Calculated properties

La2O2(CO3) (Ama2) by r²SCAN -> upper limit of the energy barrier to polarisation reversal 406 meV atom⁻¹, upper bound on the ideal switching field 197 MV/cm, nonpolar reference energy per atom above the polar state 406 meV atom⁻¹
Mn3SnO8 (P6_3mc) by r²SCAN+U -> upper limit of the energy barrier to polarisation reversal 388 meV atom⁻¹, upper bound to the double-well depth of the polar distortion 212 meV atom⁻¹, nonpolar reference energy per atom above the polar state 212 meV atom⁻¹
Ga2GeO4 (Ama2) by r²SCAN -> upper limit of the energy barrier to polarisation reversal 216 meV atom⁻¹, upper bound to the double-well depth of the polar distortion 205 meV atom⁻¹, upper bound on the ideal switching field 60.1 MV/cm, nonpolar reference energy per atom above the polar state 216 meV atom⁻¹
CaB4S7 (Pmn2_1) by r²SCAN -> upper limit of the energy barrier to polarisation reversal 166 meV atom⁻¹, upper bound to the double-well depth of the polar distortion 106 meV atom⁻¹, nonpolar reference energy per atom above the polar state 106 meV atom⁻¹
Ca5Ga6O14 (Cmc21) by r²SCAN -> upper limit of the energy barrier to polarisation reversal 251 meV atom⁻¹, upper bound to the double-well depth of the polar distortion 133 meV atom⁻¹, nonpolar reference energy per atom above the polar state 133 meV atom⁻¹
K7(P6O18)(NO3)·H2O (P1) by r²SCAN -> upper limit of the energy barrier to polarisation reversal 249 meV atom⁻¹, upper bound to the double-well depth of the polar distortion 118 meV atom⁻¹, upper bound on the ideal switching field 503 MV/cm, nonpolar reference energy per atom above the polar state 118 meV atom⁻¹
Ca2BiZrO6 (R3) by r²SCAN -> upper limit of the energy barrier to polarisation reversal 304 meV atom⁻¹, upper bound on the ideal switching field 50.2 MV/cm, nonpolar reference energy per atom above the polar state 304 meV atom⁻¹
Lu15YO24 (C2) by r²SCAN -> upper limit of the energy barrier to polarisation reversal 172 meV atom⁻¹, upper bound to the double-well depth of the polar distortion 131 meV atom⁻¹, upper bound on the ideal switching field 114 MV/cm, nonpolar reference energy per atom above the polar state 131 meV atom⁻¹